Simulation summary

Ta2Pd3S8 (Pbam) by r2SCAN -> m*_DOS (electrons) 1.7 m₀, CB effective density of states at 300 K 5.7e+19 cm^-3, CB1–CB2 separation 0.00 eV, hole effective mass 1.3 m₀, mh* (DOS) 2.3 m₀, effective density of states for holes at T = 300 K 8.7e+19 cm^-3
SrCaO2 (R-3m) by r2SCAN -> m*_DOS (electrons) 1.3 m₀, CB effective density of states at 300 K 3.6e+19 cm^-3, CB1–CB2 separation 3.32 eV, hole effective mass 1.5 m₀, mh* (DOS) 2.8 m₀, effective density of states for holes at T = 300 K 1.2e+20 cm^-3
C11H14N2OS (P-1) by r²SCAN+rVV10 -> m*_DOS (electrons) 6.6 m₀, CB effective density of states at 300 K 4.3e+20 cm^-3, CB1–CB2 separation 0.00 eV, hole effective mass 15 m₀, mh* (DOS) 11 m₀, effective density of states for holes at T = 300 K 8.9e+20 cm^-3
Rb2Ni2CoS4 (Fmmm) by r2SCAN -> m*_DOS (electrons) 1.8 m₀, CB effective density of states at 300 K 6e+19 cm^-3, gap to the next-higher conduction band in the same spin channel 0.29 eV, energy of the opposite-spin conduction band minimum above the CBM 0.11 eV, hole effective mass 3.9 m₀, mh* (DOS) 3.9 m₀
LuF3 (P-3m1) by r2SCAN -> m*_DOS (electrons) 0.53 m₀, CB effective density of states at 300 K 9.6e+18 cm^-3, CB1–CB2 separation 1.10 eV, hole effective mass 2.5 m₀, mh* (DOS) 4.0 m₀, effective density of states for holes at T = 300 K 2e+20 cm^-3
C10H16ClCuN4S2 (C2/c) by r²SCAN+rVV10 -> m*_DOS (electrons) 4.4 m₀, CB effective density of states at 300 K 2.3e+20 cm^-3, CB1–CB2 separation 0.03 eV, hole effective mass 31 m₀, mh* (DOS) 17 m₀, effective density of states for holes at T = 300 K 1.8e+21 cm^-3
TlAlB2O6 (R-3) by r2SCAN -> m*_DOS (electrons) 0.86 m₀, CB effective density of states at 300 K 2e+19 cm^-3, CB1–CB2 separation 4.41 eV, hole effective mass 2.9 m₀, mh* (DOS) 8.9 m₀, effective density of states for holes at T = 300 K 6.7e+20 cm^-3
C20H14N2O8 (P-1) by r²SCAN+rVV10 -> m*_DOS (electrons) 7.8 m₀, CB effective density of states at 300 K 5.5e+20 cm^-3, CB1–CB2 separation 1.52 eV, hole effective mass 15 m₀, mh* (DOS) 14 m₀, effective density of states for holes at T = 300 K 1.4e+21 cm^-3